First-principles data

Q: What does r2SCAN give for HgGa4As4S (R3m)?
A: The field gradient Vzz (Hg) is -22.2 ×10²¹ V/m², the field gradient's asymmetry (Hg) is 0.00, the quadrupole coupling size (Hg) is 208 MHz and the highest NQR line (Hg) is 104 MHz.

Task: estimate the r2SCAN result for Ta3Nb2Au (P4/mmm).
Answer: field gradient Vzz (Au) -17.2 ×10²¹ V/m² and field gradient's asymmetry (Au) 0.00

Task: estimate the r2SCAN result for BaIr2Ga2B (P4/mmm).
Answer: field gradient Vzz (Ir) 20.8 ×10²¹ V/m² and field gradient's asymmetry (Ir) 0.16

Q: What does r2SCAN give for TiIrZn (P-3m1)?
A: The field gradient Vzz (Ir) is 5.26 ×10²¹ V/m² and the field gradient's asymmetry (Ir) is 0.00.